| Formula | Symmetry | Case | Method | Result |
|---|---|---|---|---|
| NiTe₇O₁₅ | P1, no. 1 | - | HSE06+D3 | atomic volume 15.1 Å3/atom |
| AuPd₆Fe | I4₁/amd, no. 141 | - | DFT (r2SCAN) | atomic volume 15.0 Å3/atom |
| Zr₃CO₄ | P3̄m1, no. 164 | - | r2SCAN+rVV10 | magnetic moment 0.00 μB/atom |
| YBe[BO3(OH)](OH) | P21/c | - | hybrid DFT (HSE06) | calculated minimum direct band gap 6.82 eV |
| antiperovskite Ca3SnO | Pm-3m | (211) surface | DFT (r2SCAN) | surface energy per unit area 0.99 J m⁻² |
| Ru2O5 | C2/c | double counting: following, bands: r2scan, kelvin: 600 | r2SCAN+DMFT at 600 K, paramagnetic | DMFT gap in the paramagnetic phase 0.0 eV; ratio of the DMFT effective mass to the band mass 1.28; Sommerfeld constant per formula unit calculated within DMFT 10.3 mJ/(mol K²); largest dynamically screened local magnetic moment along a single axis in the paramagnetic phase (DMFT) 0.30 μ_B; max. local √⟨m_z²⟩ (DMFT) 1.68 μ_B |
| AlPON2 | C2/c | - | hybrid DFT (HSE06) | calculated minimum direct band gap 5.52 eV |
| Ca4TiAs4 | P-43n | (110) surface | DFT (r2SCAN) | ionization energy 3.22 eV |
| NbTiAg₂S₄ | Pmmn, no. 59 | - | r2SCAN+rVV10 | calculated electronic band gap 0.09 eV |
| Fe₃SbO₆ | P3̄, no. 147 | - | r2SCAN+U+rVV10 | formation energy per atom -1.43 eV per atom |
| (111) MnMo surface | Cmme, no. 67 | - | DFT (r2SCAN) | workfunction 4.39 eV |
| Ti₂MnO₆ | I4₁/amd, no. 141 | - | hybrid DFT (HSE06) | calculated electronic band gap 1.80 eV |
| In2MoO3 | Pm | - | DFT (r2SCAN) | atomic volume 16.5 Å3/atom |
| Mn₁₃Si₂ | Cmmm, no. 65 | - | DFT (r2SCAN) | magnetic moment 0.24 μB/atom |
| L12-ordered Ni₃Co | - | - | DFT (r2SCAN) | incompressibility 213 GPa |
| Pt₅Ta₄Ge₅ | Cc, no. 9 | - | DFT (r2SCAN) | mass density 12.69 g/cm3; decomposition energy (negative if stable) 1 meV atom⁻¹; cohesive energy Ec 6.19 eV per atom |
| CuSrF₄ | I4/mcm, no. 140 | - | DFT (r2SCAN) | shear elastic modulus 28 GPa; Young's modulus (Y) 74 GPa |
| Ni₂YLaTe₅ | P1, no. 1 | - | r2SCAN+rVV10 | formation energy per atom -0.98 eV per atom |
| ordered AlGe₀.₅Si₀.₅Te₃ | Cc, no. 9 | - | r2SCAN+rVV10 | magnetic moment 0.00 μB/atom |
| SrZr(BO3)2 | R-3 | - | hybrid DFT (HSE06) | calculated minimum direct band gap 6.50 eV; calculated band gap with SOC 6.49 eV |
| inverse Heusler RhFe₂Ge | - | - | DFT (r2SCAN) | incompressibility 189 GPa |
| Sr3As4O12Cl2 | P-3 | - | r2SCAN+rVV10 | formation energy per atom -2.10 eV per atom |
| PdNi | P4/nmm, no. 129 | - | DFT (r2SCAN) | atomic volume 12.8 Å3/atom |
| BaZnGe | P63/mmc | - | DFT (r2SCAN) | mass density 5.52 g/cm3; decomposition energy (negative if stable) -51 meV atom⁻¹; cohesive energy Ec 3.06 eV per atom; density of states at the Fermi level 0.17 per eV per atom |
| IrCo₅La₄ | C2/m, no. 12 | - | DFT (r2SCAN) | atomic volume 20.1 Å3/atom |
| Mg₄Co₈Si₁₆O₃₉CNF₉ | P1, no. 1 | - | r2SCAN+U+rVV10 | mass density 2.84 g/cm3; decomposition energy (negative if stable) 53 meV atom⁻¹ |
| RuInSrO₅ | C2/m, no. 12 | - | DFT (r2SCAN) | atomic volume 13.0 Å3/atom |
| Fe₂O₂(OH)₂·H₂O | P2₁, no. 4 | - | r2SCAN+U+rVV10 | shear elastic modulus 57 GPa; Young's modulus (Y) 146 GPa |
| NbGaSbO₅ | P2₁/c, no. 14 | - | r2SCAN+rVV10 | magnetic moment 0.00 μB/atom |
| (010) ZnTi₃N surface | Cmcm, no. 63 | - | DFT (r2SCAN) | surface energy per unit area 1.94 J m⁻² |
| Be₈Ni₄Sc | I4/mmm, no. 139 | - | DFT (r2SCAN) | mass density 4.71 g/cm3; decomposition energy (negative if stable) 37 meV atom⁻¹; cohesive energy Ec 4.42 eV per atom; density of states at the Fermi level 0.40 per eV per atom |
| La₂GeTe₄ | P4̄m2, no. 115 | - | r2SCAN+rVV10 | mass density 6.61 g/cm3; decomposition energy (negative if stable) 50 meV atom⁻¹; cohesive energy Ec 4.58 eV per atom; density of states at the Fermi level 0.20 per eV per atom |